An O atom (bonded to 3 Ga at 1.81 to 1.93 Å) in amorphous In-Ga-Zn oxide (In:Ga:Zn = 1:4:1) (defect-free, quenched sample 8) was studied in r2SCAN (remark: such values missed their lab check; a learned potential made the glass), where its quadrupole coupling C_Q of ¹⁷O equals 4.83 MHz and its field-gradient asymmetry η equals 0.23. Within HSE06 on r2SCAN geometries, an O atom (bonded to 3 In and 1 Ga; 3.21 Å from the defect) at an O vacancy holding one H (charge +1; as H on metal; the missing O was bonded to 1 In, 1 Ga and 1 Zn; nearest metals Ga at 1.8 Å, Zn at 2.0 Å, In at 2.2 Å, In at 3.3 Å and In at 3.7 Å) in amorphous In-Ga-Zn oxide (In:Ga:Zn = 10:1:1) (remark: such values missed their lab check; a learned potential made the glass; the structure isn't a minimum in HSE06) is found to have a quadrupole coupling C_Q of ¹⁷O of 3.11 MHz.